When Rb6AsP [P-6m2] is calculated with r2SCAN+rVV10 shifted to the HSE06 gap, the n(0) is 2.60, the optical permittivity ε_opt is 6.78, the n(589 nm) is 2.18, the Δn (long-wavelength limit) is 0.213, the birefringence (λ = 589 nm) is 1.148 and the direct absorption onset at α = 1 μm⁻¹ is 0.67 eV.
We ran r2SCAN+rVV10 on triclinic C9H11Cl3N2O5 [P-1, triclinic] and found that its effective mass of electrons is 30.00 m0.
We ran r2SCAN+U on monoclinic CuLaF5 [C2/c, monoclinic] and found that its 2p orbital population per F atom (occupied states) is 5.6 and its centre of gravity of the occupied F 2p states with respect to the top of the valence band is -2.69 eV.
When RuOF [P41212] is calculated with r2SCAN meta-GGA, the volume-normalised absorption cross-section of a small spherical particle in water over 400–700 nm is 23 μm²/μm³ and the volume-normalised absorption cross-section of a small spherical particle in water over 700–1350 nm is 11 μm²/μm³.